[HSE06] Ba4 I2 Pd1 Se1 (P2/m), neutral Ba vacancy (VBa) (next to 3 I, 1 Pd and 2 Se), 32-atom cell: N(E) within ~0.4 eV of E_F = 0.480 states/eV per atom
[r²SCAN+SOC] Al2 C4 Mo3 Ta3 (P3̄m1): N(E) within ~0.4 eV of E_F = 0.457 states/eV per atom
[r²SCAN+D3(BJ)] Pt1 Rh9 Ru2 (P4/mmm), neutral Rh vacancy (VRh) (site 4 of 4), 48-atom cell: N(E) within ~0.4 eV of E_F = 1.175 states/eV per atom
[optPBE-vdW] Ag3 Cu1 Zn4 (R3̄m): N(E) within ~0.4 eV of E_F = 0.276 states/eV per atom, formation energy referenced to the Fd3̄m phases of ZnAg and ZnCu = 20.09 meV atom⁻¹
[HSE06] C40 TaSi2 (P6422), La substituting for Ta, 1 in 18: N(E) within ~0.4 eV of E_F = 0.240 states/eV per atom
[HSE12] Al6 Co2 Cu3 Ni1 (P1): N(E) within ~0.4 eV of E_F = 0.169 states/eV per atom, spin polarization near E_F = -9.89 %, largest single-site spin moment (m_max) = 1.522 Bohr magnetons
[WC] RuFeSi (Cmcm), Co substituting for Fe, 25% Co: N(E) within ~0.4 eV of E_F = 0.865 states/eV per atom, spin polarization near E_F = -25.27 %, total magnetization of the cell = 8.043 Bohr magnetons, largest single-site spin moment (m_max) = 2.108 Bohr magnetons
[LAK] NiAs-type SnCu, In dopant on a Sn site (InSn), 25% In: N(E) within ~0.4 eV of E_F = 0.281 states/eV per atom
[AM05] P2 Ti1 W1 (P3̄m1): N(E) within ~0.4 eV of E_F = 0.464 states/eV per atom
[r²SCAN+rVV10] Pd2Si (P31m), Cd substituting for Pd (11-fold site), 1 in 18: N(E) within ~0.4 eV of E_F = 0.153 states/eV per atom
[HSE06] layered LiMoO₂ (R3̄m): N(E) within ~0.4 eV of E_F = 0.205 states/eV per atom
[SCAN+rVV10] Al5 Co1 Ta1 (P4/mmm): N(E) within ~0.4 eV of E_F = 0.464 states/eV per atom
[PBEsol] Au1 Hf1 (P4/nmm), neutral O interstitial (Oᵢ), 32-atom cell: N(E) within ~0.4 eV of E_F = 0.468 states/eV per atom
[WC] Pb1 Pt5 Si1 (P4/mmm): N(E) within ~0.4 eV of E_F = 0.233 states/eV per atom
[HSE12s] C3 Hf5 N3 Zr1 (P3m1), Mo dopant on a Hf site (MoHf) (site 3 of 5), 1 in 15: N(E) within ~0.4 eV of E_F = 0.188 states/eV per atom
[r²SCAN+SOC] Ti12ZnGa3 (P4/mmm), neutral Zn-on-Ti antisite (site 2 of 5), 32-atom cell: N(E) within ~0.4 eV of E_F = 1.016 states/eV per atom
[r2SCAN] Ba1 In1 Pt4 (F4̄3m), Sr dopant on a Ba site (SrBa), 1 in 4: N(E) within ~0.4 eV of E_F = 0.347 states/eV per atom
[r2SCAN] Sc5 Si3 (P6₃/mcm), Ti dopant on a Sc site (TiSc) (8-fold site), 1 in 30: N(E) within ~0.4 eV of E_F = 0.630 states/eV per atom
[r2SCAN] C2 Ga2 Mn1 Ta3 (P3m1), Nb dopant on a Ta site (NbTa) (site 2 of 3), 1 in 12: N(E) within ~0.4 eV of E_F = 0.317 states/eV per atom, spin polarization near E_F = -18.76 %, total magnetization of the cell = 11.94 Bohr magnetons, largest single-site spin moment (m_max) = 3.061 Bohr magnetons
[r2SCAN] La1 Ni9 Y2 (C2/m), Pd dopant on a Ni site (PdNi) (site 3 of 3), 1 in 27: N(E) within ~0.4 eV of E_F = 0.945 states/eV per atom
[r²SCAN+D4] Cu2 La4 O1 (I4/mmm): N(E) within ~0.4 eV of E_F = 0.774 states/eV per atom
[BEEF-vdW] CoO2, Pd substituting for Co in a sheet, 1 in 12: N(E) within ~0.4 eV of E_F = 0.733 states/eV per atom, spin polarization near E_F = -66.20 %, total magnetization of the cell = 11 Bohr magnetons, largest single-site spin moment (m_max) = 0.751 Bohr magnetons
[r2SCAN] Zn1 Zr1 (Pm3̄m), neutral O interstitial (Oᵢ), 32-atom cell: N(E) within ~0.4 eV of E_F = 0.428 states/eV per atom
[r2SCAN] Ge6 Mo1 Ti2 (C222), Hf dopant on a Ti site (HfTi), 1 in 8: N(E) within ~0.4 eV of E_F = 0.335 states/eV per atom